Computed values

When Cs2Sb2STe2Se [P1] is calculated with HSE06 (remark: doubtful), the hole effective mass (harmonic mean over directions) is 1.737 mₑ.